DFT results

Crystal  Method  GB resistance-area product (RA) [fΩ m²]
a Σ11(332) grain boundary in Mo  r²SCAN (CP2K, on a learned potential's structure, transmission mesh ang: 130)  0.829